When Fe10SiGe in C2/m is calculated with r2SCAN meta-GGA, the magnetic moment is 2.1 μB per atom.
When AgCuF6 in P312 (shear strain of +1.2% between the [11-20] and [1-100] directions) is calculated with LDA+U, the magnetic moment is 0.0 μB per atom.
When LiRuF6 in P312 (under biaxial strain of +3% in the (11-20) plane) is calculated with r2SCAN meta-GGA, the magnetic moment is 0.4 μB per atom.
We ran DFT-LDA on YMn2Si2 in Fmmm and found that its magnetic moment is 0.7 μB per atom.
When Sc2Co2MnFeGe4 in C222 is calculated with HSE06 hybrid DFT (remark: not the ground state), the magnetic moment is 1.0 μB per atom.
When VPd2Al in Fm-3m is calculated with r2SCAN meta-GGA (remark: not the ground state), the magnetic moment is 0.6 μB per atom.
When VAu4 in I4/m is calculated with r2SCAN meta-GGA (remark: not the ground state), the magnetic moment is 0.4 μB per atom. As measured, it has a saturation moment per atom of 0.2 μB (0 K, approximate value, ordered alloy).
We ran r²SCAN+rVV10 on L12 Fe3Ga in Pm-3m (shear strain of +3% between the [001] and [110] directions) and found that its magnetic moment is 1.8 μB per atom.
We ran r2SCAN meta-GGA on Sc4TiVPt6 in C2/m and found that its magnetic moment is 0.3 μB per atom.
We ran DFT (PBEsol) on TiCo5 in P-62m and found that its magnetic moment is 0.8 μB per atom.
We ran HSE06 hybrid DFT on FeCoSn4 in I422 and found that its magnetic moment is 0.7 μB per atom.
When TaCo2Ni in P4/mmm is calculated with r²SCAN+SOC, the magnetic moment is 0.2 μB per atom.